Calculated properties

Formula  Symmetry  Case  Functional  Remark  Result  experiment
tetragonal AsOCl  P4/nmm  -  SevenNet-0+D3(BJ) (machine-learned potential)  -  bulk modulus 39 GPa  -
rhombohedral Ba3La4O9 (barium lanthanum oxide)  R3  -  DFT-r2SCAN  -  mean electron mass 0.65 electron masses  -
h-BN  P63/mmc  at 2 GPa  PBEsol on HSE06 bands with spin–orbit coupling  -  electron mobility at 300 K (mean over directions) 38.80 cm²/(V s); electron mobility at 300 K (in the basal plane) 55.50 cm²/(V s); hole mobility at 300 K (mean over directions) 89.71 cm²/(V s); hole mobility at 300 K (in the basal plane) 119.1 cm²/(V s); hole mobility at 300 K (along c) 30.92 cm²/(V s)  BN (hexagonal (h-BN), P63/mmc) at ambient pressure: hole mobility 20 cm²/(V s); BN (hexagonal, P63/mmc) at ambient pressure: electron mobility 50 cm²/(V s)
rhombohedral RbK4AuAs2 (rubidium potassium gold arsenide)  R-3m  -  MACE-MPA-0+D3(BJ) (machine-learned potential)  without LO-TO splitting  top optical phonon 197 cm⁻¹  -
BaSr2NiO4  C2/c  -  rigid-ion Morse (force field)  -  shear modulus (Hill average) 29.47 GPa; Young's modulus (Hill average) 77.05 GPa; highest zone-centre vibration of the computed cell 659.7 cm⁻¹; energy of mixing from Ba3NiO4 and Sr3NiO4 in the R-3c structure 11.80 meV/atom; Poisson's ratio (Hill average) 0.307; longitudinal speed of sound in a polycrystal 4.467 km/s  -
tetragonal BaHN  I4mm  -  r²SCAN+D3(BJ)  -  energy of formation -0.79 eV per atom  BaHN (Fm-3m): formation enthalpy -225 kJ/mol, or -0.777 eV/atom (298 K)
CuAuC8N6  Cm  -  HISS  -  computed band gap 4.93 eV  -
rhombohedral InGaZnO4 (indium gallium zinc oxide)  R3m  -3% uniaxial strain along [11-20]  DFT-PBEsol  -  volume 11.6 Å³ per atom  -
CuCl3  C2/m  -3.6% uniaxial strain along [001]  rVV10  -  highest zone-centre vibration of the computed cell 275.9 cm⁻¹; largest spin moment on one atom 0.671 μB; energy relative to the unstrained cell 2.192 meV/atom; uniaxial stress, positive in tension -0.921 GPa  -
rhombohedral SrBi2S4 (strontium bismuth sulfide)  R-3m  -  GAM  -  hole mass (harmonic mean over directions) 1.007 m_e  -
trigonal Sn3GeS2Se6  P3m1  -  HSE06+D3(BJ)  -  computed band gap 0.77 eV  -
tetragonal In2Ga2AlAs5 (indium gallium aluminum arsenide)  I-4m2  -  DFT-PBEsol  -  elastic Debye temperature 293.0 K  -